* InAlP₂:Mg (P-4m2, [Mg] = 6.8×10²⁰ cm⁻³, 6.25% of Al sites), neutral dopants periodically arranged in the ordered alloy, cell fixed to the undoped r2SCAN one, site point group -42m: DFT-r2SCAN (remark: not checked against measurements) mean nearest-neighbor distance of Mg 2.508 Å, displacement of Mg from the lattice site 0.00 Å, mean nearest-neighbor distance of the replaced atom in the undoped host 2.389 Å
* GaSb (space group F-43m) doped with 2.7×10²⁰ cm⁻³ Mg occupying 1.56% of the Ga sublattice, neutral dopant in a periodic supercell, lattice parameters fixed at undoped r2SCAN+rVV10 values, -43m site symmetry: DFT-r2SCAN (remark: not checked against measurements) mean nearest-neighbor distance of Mg 2.718 Å, displacement of Mg from the lattice site 0.00 Å, mean nearest-neighbor distance of the replaced atom in the undoped host 2.643 Å